Calculations on the reaction Al* + 3 F* + Zn(C2H5)2(g) → Al vacancy + AlF2(C2H5)(g) + ZnF(C2H5)(g) at a top Al atom (originally bonded to 5 F) on α-AlF3(01-12) at its fivefold site (1.92 nm² cell) with r²SCAN+rVV10 (remark: this method missed its lab check on which materials etch) yield an overall reaction energy per atom removed of 6.24 eV.
With rev-vdW-DF2//r²SCAN+rVV10, we obtain for the reaction Al* + 3 F* + 2 Al(CH3)3(g) → Al vacancy + 3 AlF(CH3)2(g) at a top Al atom (originally bonded to 3 F and 3 O) on fluorinated α-Al$_{2}$O$_{3}$(0001) with 10.2 F/nm² (1.37 nm² cell of a rebuilt version of the surface) (remark: r2SCAN+rVV10 missed its lab check on which materials etch; the starting site has a lower form; the surface has many rebuilt forms, and lower ones may exist) an overall reaction energy per atom removed of 3.45 eV.
Calculations on the reaction Zr* + 4 F* + 4 Hhfac(g) → Zr(hfac)4(g) + 4 HF(g) at the added Zr atom (originally bonded to 6 F) on β-ZrF$_{4}$(100) + 1 ZrF$_{4}$ unit (simulation cell with a 1.54 nm² cross-section parallel to the surface) with rev-vdW-DF2//r²SCAN+rVV10 (remark: r2SCAN+rVV10 missed its lab check on which materials etch) yield an overall reaction energy per atom removed of 1.14 eV.